Calculated properties

tetragonal MnFeCo<sub>3</sub>Ni<sub>3</sub> (P4mm, no. 99) (+1.5% strain applied along the [001] axis) was studied in DFT (PBEsol), where its strain averaged over the two transverse directions equals -0.463 %. tetragonal Mn<sub>2</sub>Co<sub>3</sub>Ni<sub>3</sub> (P-4m2, no. 115) (+1% strain applied along the [001] axis) was studied in DFT (PBE), where its strain averaged over the two transverse directions equals -0.330 %. hexagonal ZnS (zinc monosulfide) (P6<sub>3</sub>mc, no. 186) (-0.75% strain applied along the [0001] axis) was studied in DFT (PBEsol), where its strain averaged over the two transverse directions equals 0.208 %. Within PBE+D3(BJ), γ-indium(II) selenide (R3m, no. 160) (+0.8% strain applied along the [11-20] axis) is found to have a strain averaged over the two transverse directions of -0.225 %. trigonal GeSi<sub>7</sub>C<sub>7</sub>Sn (P3m1, no. 156) (-0.5% strain applied along the [0001] axis) was studied in DFT (PBEsol), where its strain averaged over the two transverse directions equals 0.093 %. rhombohedral MgZn<sub>3</sub>SnO<sub>6</sub> (R3m, no. 160) (+0.5% strain applied along the [1-100] axis) was studied in DFT (PBE), where its strain averaged over the two transverse directions equals -0.199 %. hexagonal Ga<sub>2</sub>TeSe (P-6m2, no. 187) (+0.8% strain applied along the [1-100] axis) was studied in PBE+D3(BJ), where its strain averaged over the two transverse directions equals -0.159 %. tetragonal BaMnSb<sub>2</sub> (I4/mmm, no. 139) (-1.5% strain applied along the [110] axis) was studied in r2SCAN meta-GGA, where its strain averaged over the two transverse directions equals 0.416 %. Zr3TaAl2C2 (P3m1) (+1.5% uniaxial strain along [0001]) was studied in r2SCAN meta-GGA, where its strain averaged over the two transverse directions equals -0.382 %. InGaO3 (R-3) (-1.5% uniaxial strain along [11-20]) was studied in DFT (PBE), where its strain averaged over the two transverse directions equals 0.519 %. Within DFT (PBE), InAlTe2 (R-3m) (+1.2% uniaxial strain along [11-20]) is found to have a strain averaged over the two transverse directions of -0.441 %. BaSrMn2O6 (P-6m2) (+1.2% uniaxial strain along [1-100]) was studied in r2SCAN meta-GGA (remark: not the ground state), where its strain averaged over the two transverse directions equals -0.247 %. Within DFT (PBEsol), hexagonal rhenium diboride (+1% strain applied along the [1-100] axis) is found to have a strain averaged over the two transverse directions of -0.167 %. Within r2SCAN meta-GGA, rhombohedral IrAl<sub>3</sub> (R-3m, no. 166) (-2.4% strain applied along the [1-100] axis) is found to have a strain averaged over the two transverse directions of 0.521 %. Within DFT (PBEsol), cubic Sr<sub>2</sub>FeCuO<sub>6</sub> (Fm-3m, no. 225) (+2.4% strain applied along the [111] axis) (remark: doubtful) is found to have a strain averaged over the two transverse directions of -0.659 %. Within DFT (PBE), tetragonal BaCrSb<sub>2</sub> (I4/mmm, no. 139) (+1.5% strain applied along the [001] axis) is found to have a strain averaged over the two transverse directions of -0.464 %. Within rev-vdW-DF2, tetragonal Bi<sub>2</sub>CoNiO<sub>6</sub> (P4mm, no. 99) (-2% strain applied along the [001] axis) is found to have a strain averaged over the two transverse directions of 0.431 %. W3Mo5N8 (P3m1) (+0.8% uniaxial strain along [0001]) was studied in r2SCAN meta-GGA, where its strain averaged over the two transverse directions equals -0.184 %. Within DFT (PBEsol), rhombohedral Al<sub>2</sub>PAs (R3m, no. 160) (-1.5% strain applied along the [0001] axis) is found to have a strain averaged over the two transverse directions of 0.333 %. rhombohedral Co<sub>3</sub>Ge<sub>2</sub>S<sub>2</sub> (R-3m, no. 166) (-2.4% strain applied along the [0001] axis) was studied in DFT (PBEsol), where its strain averaged over the two transverse directions equals 0.740 %. Within DFT (PBEsol), wurtzite carborundum (-1.5% strain applied along the [11-20] axis) is found to have a strain averaged over the two transverse directions of 0.216 %. Within DFT (PBEsol), rhombohedral La<sub>2</sub>ScAlO<sub>6</sub> (R-3, no. 148) (+0.5% strain applied along the [1-100] axis) is found to have a strain averaged over the two transverse directions of -0.154 %. Within DFT (PBE), rhombohedral Ti<sub>4</sub>VCN<sub>4</sub> (R3m, no. 160) (-0.5% strain applied along the [0001] axis) is found to have a strain averaged over the two transverse directions of 0.124 %. Hg2PI (R3m) (-2.4% uniaxial strain along [11-20]) was studied in PBE+D3(BJ), where its strain averaged over the two transverse directions equals 0.850 %.